First-principles data

Q: What does DFT-PBE give for the (221) surface of L12 TaIr3 (Pm-3m)?
A: The γ_surf is 3.0 J/m^2.

Q: What does r²SCAN+rVV10 give for the (301) tetragonal PbSe₂ surface (I4/mcm)?
A: The γ_surf is 0.5 J/m^2.

Task: estimate the DFT-r2SCAN result for the (301) tetragonal Sn₅Au₄Rb surface (I4̄).
Answer: γ_surf 0.4 J/m^2

Q: What does DFT-r2SCAN give for the (101) orthorhombic PtMgSi surface (Pnma)?
A: The γ_surf is 1.1 J/m^2.

Q: What does DFT-r2SCAN give for the (001) orthorhombic DyCaSi surface (Pnma)?
A: The γ_surf is 0.8 J/m^2.

Q: What does r²SCAN+rVV10 give for the (011̄2) rhombohedral HgCaO₂ surface (R3̄m)?
A: The γ_surf is 0.6 J/m^2.

Task: estimate the DFT-PBE result for the (211) cubic NiY surface (Pm3̄m) (no spin).
Answer: γ_surf 1.2 J/m^2

Q: What does DFT-PBE give for the (100) tetragonal Ga₄Ba surface (I4/mmm)?
A: The γ_surf is 0.6 J/m^2.

Task: estimate the r²SCAN+D4 result for the (101̄3) CdI2-type GeI₂ surface (P3̄m1).
Answer: γ_surf 0.2 J/m^2

Q: What does DFT-PBE give for the (111) orthorhombic Ru₂YB₂ surface (Fddd)?
A: The γ_surf is 1.8 J/m^2.

Q: What does r²SCAN+rVV10 give for the (100) tetragonal AlTl₂F₅ surface (P4/mmm) (another cut) (remark: may be polar)?
A: The γ_surf is 0.8 J/m^2.

Q: What does DFT-r2SCAN give for the (110) cubic AlBePt₂ surface (Fm3̄m)?
A: The γ_surf is 1.2 J/m^2.

Task: estimate the r²SCAN+rVV10 result for the (100) rock-salt ScSe surface.
Answer: γ_surf 0.6 J/m^2

Q: What does DFT-PBE give for the (111) surface of ThMg2 (Fd-3m)?
A: The γ_surf is 1.0 J/m^2.

Q: What does DFT-PBE give for the (100) Heusler InAg₂Sc surface?
A: The γ_surf is 1.1 J/m^2.

Q: What does DFT-PBE give for the (0001) trigonal RuBa₂ surface (P3̄m1)?
A: The γ_surf is 0.1 J/m^2.